Calculated properties

HSE06 ΔSCF on r2SCAN+rVV10 geometries run on bare AlN(10-10), O atom (bonded to 3 Al of the surface) of reacted W(CO)6 (split into C6O5W (on Al and N) and O (on Al)), coverage 1.08 per nm² (remark: its lab check passed, but had no case like this; other products may be lower) finished: binding energy E_b of the oxygen 1s level with respect to the vacuum level of the surface without adsorbates (calibrated to one measured line) = 536.18 eV
RPBE at r2SCAN's lattice run on A-type lanthanum oxide, H-Si pair (H_i–Si_La), charge +2, C1 but nearly Cs symmetry, local vibrational mode: the 2nd highest of 7 (remark: its lab check passed, but had no case like this; may depend on the cell's size and k-points) finished: ω_harm = 854 1/cm
r2SCAN (VASP) run on SiC (silicon carbide) (P63mc), Cu interstitial at the (6,2) double Shockley stacking fault on the (0001) plane, 4H polytype, Zhdanov notation read towards the Si face, charge state +1 (remark: not checked against measurements; the roomier sites of the hexagonal layers at the fault's edges weren't tried; uncertain by about 0.01 eV from the potential step across the fault) finished: ΔE_seg, lowest-energy site close to the fault middle, measured from the energetically favoured side of the polar fault, negative when bound = 0.009 eV
HSE06 on r2SCAN+rVV10 geometries run on tetragonal (P42/nmc) Hf0.5Zr0.5O2 with La on 12.5% of the cation sites and compensating vacancies on 3.12% of the O sites, clamped to the polar phase's (001) plane at 0% biaxial strain, in its own lowest orientation, one quasi-random Hf14Zr14La4O62 cell (remark: the same calculation in r2SCAN+rVV10 missed its lab check; the tetragonal cell is distorted, and is tetragonal only on average) finished: energy relative to the polar orthorhombic Pca2_1 film = -14.4 meV per formula unit
DFT-PBEsol run on Ru(0001) covered by a quarter monolayer of hcp-hollow O in a (2×2) structure, band of the antisymmetric C-H stretch of CH3 bonded to C (2 modes per cell) at the reacting site after the step Pt(MeCp)Me3 → Pt(MeCp)Me2* + Me*, 1.0 nm² per periodic cell (remark: not checked against measurements; the product may have lower forms) finished: IR intensity per cell from the dynamic dipole normal to the surface = 0.8 km/mol
r2SCAN ΔSCF on r2SCAN+rVV10 geometries run on dimerized Ge(100) (2×1) with a monolayer of H, one on each dimer atom, O atom (in HO3Ru; bonded to Ru, and to Ge of the surface) of reacted RuO4 (split into GeHO3Ru (with GeH from the slab, on Ge) and O (on Ge)), areal coverage of 0.78 per square nanometer (remark: not checked against measurements; other products may be lower; less sure, as electrons probably drifted into a level that the hole pulls down) finished: E_B(O 1s) − E_B(O 1s, O bonded to Ru in RuO4 gas) = -5.39 eV, final-state effect on the O 1s core-electron binding energy shift from O bonded to Ru in gaseous RuO4 = -2.51 eV
r2SCAN+rVV10 run on Mo(110) (clean), band of the Mo-F stretch of F bonded to Mo and W (4 modes per cell) at the reacting site before the step WF5* → WF4* + F* (earlier: WF6 dissociates at its bond to F), 1.1 nm² per periodic cell (remark: such values missed their lab check in r2SCAN+rVV10) finished: harmonic vibrational frequency (intensity-weighted average) = 357 1/cm
rev-vdW-DF2 run on SiH2I2* → SiH2I* + I* step on Ni/Si-terminated NiSi(111) carrying 1.9 preadsorbed N,N'-dimethylacetamidinate (Me-amd) ligands per nm², 1.54 nm² cell, Me-amd: N,N'-dimethylacetamidinate (remark: this method missed its lab check on clean surfaces' barriers; the saddle has no imaginary mode on a rigid slab; the layer rearranges into a higher form than its reference, and a lower one may exist; the search may have missed a lower arrangement of the layer; the barrier may be too low, as DFT didn't follow the whole path) finished: E_TS relative to the gas-phase reactant = -0.86 eV